Calculated properties

At the RPBE//r2SCAN+rVV10 level, the reaction Hf* + F* + H2(g) → HfH* + HF(g) at a top Hf atom (originally bonded to 6 F; already out on the surface, 6.3 Å from its lattice site) on fluorine-terminated m-HfO2(-111) with a F surface density of 18.3 nm⁻² (rebuilt surface, 1.31 nm² simulation cell) (remark: not checked against measurements; the surface has many rebuilt forms, and lower ones may exist; the surface is metastable, as it has a lower form) shows an energy of reaction for ligand uptake of 2.81 eV.
According to ωB97M-V//r2SCAN+rVV10, the reaction GaI2* + F* + SiI4(g) → GaI3* + SiFI3(g) at the added Ga atom (originally bonded to 6 F) on GaF3(01-12) with one added GaF3 unit (2.01 nm² cell) (remark: not checked against measurements; a state may be metastable) has an energy of reaction for ligand uptake of -0.53 eV.
According to RPBE//r2SCAN+rVV10, the reaction Al(C2H5)2* + F* + C2H6(g) → Al(C2H5)3* + HF(g) at a top Al atom (originally bonded to 5 F) on α-phase AlF3(11-20) (surface area of 1.39 nm² per cell) (remark: not checked against measurements; a state may be metastable) has an energy of reaction for ligand uptake of 2.84 eV.
According to HSE06-D3(BJ)//r2SCAN+rVV10, the reaction Hf(CH3COO)3* + F* + CH3COOH(g) → Hf(CH3COO)4* + HF(g) at a top Hf atom (originally bonded to 6 F) on HfF4 (100) surface (surface area of 1.52 nm² per cell) (remark: not checked against measurements; a state may be metastable) has an energy of reaction for ligand uptake of 1.04 eV.
At the ωB97M-V//r2SCAN+rVV10 level, the reaction Zr(C2H5)* + F* + C2H6(g) → Zr(C2H5)2* + HF(g) at a top Zr atom (originally bonded to 6 F) on a-ZrF4 (surface area of 1.39 nm² per cell) (remark: not checked against measurements; one site of one small amorphous model) shows an energy of reaction for ligand uptake of 2.55 eV.